When a ligand-transfer intermediate in the gas-phase reaction Ti(CH3)Cl3 + Al(C2H5)3 → Ti(C2H5)(CH3)Cl2 + Al(C2H5)2Cl (spin multiplicity 1, containing both the breaking and the forming bonds) is calculated with ωB97M-V//ωB97X-D3(BJ) (remark: not checked against measurements), the enthalpy at 298 K with respect to the infinitely separated reactants is -41.0 kJ mol⁻¹.

When the product complex of the gas-phase ligand exchange GaH(CH3)2 + AlH3 → GaH2(CH3) + AlH2(CH3) (singlet) is calculated with PBE0-D3(BJ)//ωB97X-D3(BJ) (remark: not checked against measurements), the enthalpy at 298 K with respect to the infinitely separated reactants is -146.3 kJ mol⁻¹.

When the encounter complex of CoCl2 and CH3OH en route to the oxidative-addition product CoH(CH3O)Cl2 in the gas phase (multiplicity = 4) is calculated with PW6B95-D3(BJ)//ωB97X-D3(BJ) (remark: not checked against measurements), the enthalpy at 298 K with respect to the infinitely separated reactants is -85.6 kJ mol⁻¹.

We ran PW6B95-D3(BJ)//ωB97X-D3(BJ) on the product complex of the vapor-phase ligand redistribution Ga(C2H5)3 + Ga(CH3)3 → Ga(C2H5)2(CH3) + Ga(C2H5)(CH3)2 (S = 0) (remark: not checked against measurements) and found that its enthalpy at 298 K with respect to the infinitely separated reactants is -36.4 kJ mol⁻¹.

We ran r²SCAN-D4//ωB97X-D3(BJ) on an intermediate structure of the gas-phase ligand exchange NbBr5 + Al(N(CH3)2)3 ⟶ Nb(N(CH3)2)Br4 + Al(N(CH3)2)2Br (spin multiplicity 1, containing both the breaking and the forming bonds) (remark: not checked against measurements) and found that its enthalpy at 298 K with respect to the infinitely separated reactants is -115.6 kJ mol⁻¹.

We ran PBE0-D3(BJ)//ωB97X-D3(BJ) on the product complex of the gas-phase ligand exchange Ru(C2H5)Cp(CO)2 + BCl3 → RuCpCl(CO)2 + BCl2CH2CH3 (singlet) (remark: not checked against measurements) and found that its enthalpy at 298 K with respect to the infinitely separated reactants is -63.4 kJ mol⁻¹.

When the reactant complex of the gas-phase abstraction Ir(EtCp)(CO)2 + H → Ir(cyclo[C(CHCH3)CHCHCHCH])(CO)2 + H2 (spin multiplicity 2) is calculated with PBE0-D3(BJ)//ωB97X-D3(BJ) (remark: not checked against measurements), the enthalpy at 298 K with respect to the infinitely separated reactants is -106.1 kJ mol⁻¹.

We ran PW6B95-D3(BJ)//ωB97X-D3(BJ) on the product complex of the gas-phase ligand exchange MoH(O)2Br + SiH4 → MoH2(O)2 + SiH3Br (singlet) (remark: not checked against measurements) and found that its enthalpy at 298 K with respect to the infinitely separated reactants is 31.2 kJ mol⁻¹.

We ran ωB97M-V//ωB97X-D3(BJ) on the reactant complex of the gas-phase abstraction W((CH3)3CN)2(N(CH3)2)2 + OH → W(CH3C(CH2)(CH3)N)((CH3)3CN)(N(CH3)2)2 + H2O (doublet) (remark: not checked against measurements) and found that its enthalpy at 298 K with respect to the infinitely separated reactants is -164.7 kJ mol⁻¹.

When the reactant complex of the gas-phase protolysis MoO2(acac)2 + HCl → MoO2(acac)Cl + Hacac (singlet; Hacac: acetylacetone (enol), acac: acetylacetonate) is calculated with r²SCAN-D4//ωB97X-D3(BJ) (remark: not checked against measurements), the enthalpy at 298 K with respect to the infinitely separated reactants is -34.4 kJ mol⁻¹.

We ran PBE0-D3(BJ)//ωB97X-D3(BJ) on the WOF4···HCOOH reactant complex on the gas-phase addition pathway to W(HCOO)(OH)F4 (S = 0) (remark: not checked against measurements) and found that its enthalpy at 298 K with respect to the infinitely separated reactants is -53.1 kJ mol⁻¹.

When the product complex of the vapor-phase ligand redistribution SnCl2 + AlH(CH3)2 → SnHCl + Al(CH3)2Cl (S = 0) is calculated with PBE0-D3(BJ)//ωB97X-D3(BJ) (remark: not checked against measurements), the enthalpy at 298 K with respect to the infinitely separated reactants is -151.5 kJ mol⁻¹.